Computed values

formula & symmetry & case & theory & remark & ΔE_f [eV] \\
\hline
Pb₃STe₂ & I4/mmm, tetragonal & neutral missing Pb atom (next to 1 S and 5 Te), 30-site supercell, all Δμ = 0 relative to the elemental phases & DFT (PBEsol) & - & 1.76 \\
NaAgSe & P4/nmm, tetragonal & neutral Ag antisite on the Na site, 24-site supercell, all Δμ = 0 relative to the elemental phases & r2SCAN meta-GGA & doubtful: it includes the strain energy of another functional's geometry & 1.95 \\
alpha-CsCl & Pm-3m & neutral Cl interstitial, 32-atom cell, Cl-rich & MACE-MPA-0 (machine-learned potential) & - & 0.49 \\
In₂AlP₂Sb & Imm2, orthorhombic & neutral missing P atom (next to 2 Al and 2 In), 30-site supercell, all Δμ = 0 relative to the elemental phases & PET-OMat-S (machine-learned potential) & - & 2.73 \\
WGeSi & I4mm & neutral H interstitial, 27-atom cell, from the pure elements & DFT (PBE) & doubtful: it includes the strain energy of another functional's geometry & 1.37 \\
Hf₃Ge₂ & P4/mbm, tetragonal & neutral interstitial N atom, 30-atom host supercell, Hf-rich regime & DFT (PBEsol) & - & -2.59 \\
cubic SrF2 & Fm-3m & neutral F interstitial, 24-atom cell, F-rich & optB86b-vdW & doubtful: it includes the strain energy of another functional's geometry & 0.42 \\
GaAlAs₂ & Cm, monoclinic & neutral missing Ga atom (site 2 of 3), 36-site supercell, all Δμ = 0 relative to the elemental phases & PBEsol+D3(BJ) & doubtful: it includes the strain energy of another functional's geometry & 3.62 \\